Computed values

HSE06 predicts that the (311) surface of diamond cubic Si (Fd-3m) (6.6 Å film, hydrogen-capped) has a distance between the slab's top and bottom atomic planes, not counting H of 5.287 angstrom and a smallest separation between two non-hydrogen atoms of 2.344 angstrom.
HSE06 gives the (110) orthorhombic Ge2Si surface (Cmc21) (11.8 Å thick hydrogen-passivated film) a distance between the slab's top and bottom atomic planes, not counting H of 9.774 angstrom and a smallest separation between two non-hydrogen atoms of 2.385 angstrom.